We ran r2SCAN on tetragonal Mn₃CoPd₁₂ (space group P4/mmm) and found that its cell volume per atom is 14.7 Å^3/atom.